Simulation summary

RPBE gives interstitial hydrogen at the Σ3 (112)[1-10] symmetric tilt grain boundary in NiAl with the CsCl structure (1.24 solute atoms per nm²) (remark: not checked against measurements) a segregation energy at the most favorable site relative to the corresponding bulk NiAl site, negative if segregating of -0.33 eV.